Compound; Symmetry; System; Method; Remark; Result
BaCaSi4; C2221; -; PBE+D3(BJ); -; DOS near EF (about ±0.4 eV) 0.224 states/eV per atom
Sc2GaIn3N6; C2/m, monoclinic; -; PET-OMAD-S+D3(BJ) (machine-learned potential); -; "Hill-averaged shear modulus GH 106.4 GPa; Hill-averaged Young's modulus 272.1 GPa; highest Γ-point phonon frequency of the simulation cell 599.8 1/cm; mixing energy relative to ScInN2 and GaInN2 in the R-3m structure 16.70 meV atom⁻¹; νH 0.279; longitudinal sound velocity vl (polycrystalline) 6.955 km s⁻¹"
(100)-oriented SrCu2Sb2 surface; P4/nmm, tetragonal; 6.9 Å film; r2SCAN; -; DOS near EF (about ±0.2 eV) 0.404 states/eV per atom
BaCo2As2; I4/mmm; (101) surface, 7.4 Å film; WC; -; "DOS near EF (about ±0.2 eV) 0.574 states/eV per atom; largest local magnetic moment (spin contribution) 0.001 μB"
PbSn2SSe2; P3m1, trigonal; -; r2SCAN; -; "lattice parameter a 4.229 Å; length of lattice vector c 10.60 Å"
V6Bi3Sb; R3m, rhombohedral; -; optB86b-vdW; -; DOS near EF (about ±0.4 eV) 0.928 states/eV per atom
Sc2PBr3; P4/mmm, tetragonal; neutral Br vacancy defect (VBr) (4-fold site), 24-atom cell, from the pure elements; LDA; -; defect formation energy 4.63 eV
(010)-oriented MgZnO2 surface; C2/m, monoclinic; 6.0 Å film; MACE-MPA-0+D3(BJ) (machine-learned potential); -; surface formation energy 2.13 J/m^2
(11-20)-oriented CoNiCu surface; P3m1, trigonal; 6.2 Å film; PBEsol; -; surface formation energy 2.50 J/m^2
B19 TiPt; Pmma, orthorhombic; Pt-site Ag (AgPt), 1 in 16; PBE; -; energy of substitution 1.96 eV
(11-20)-oriented Cd4HgTe5 surface; R3m, rhombohedral; 9.2 Å film; PW91; doubtful: it includes the strain energy of another functional's geometry; surface formation energy 0.23 J/m^2
WMo3S5Se3; Pm; Fe substituting for Mo (next to 5 S and 1 Se), 1 in 6; PBE+D3(BJ); -; "M_tot per cell 2 μB; largest local magnetic moment (spin contribution) 1.751 μB"
W2ReO9; Cmmm; Cl substituting for O (site 1 of 4), 1 in 18; PBEsol; -; energy of substitution 1.43 eV
LiGaSe2 (lithium gallium diselenide); I-42d, tetragonal; -; MACE-MPA-0 (machine-learned potential); -; wavenumber of the lowest-lying optical phonon at the Brillouin zone centre (negative if imaginary) 69.17 1/cm
(110)-oriented CoNiSi4 surface; I41/amd, tetragonal; 7.6 Å film; PBE; -; surface formation energy 1.49 J/m^2
InAl2BP4; P3m1; (11-20) surface, 7.5 Å film; r2SCAN; -; electron affinity 3.86 eV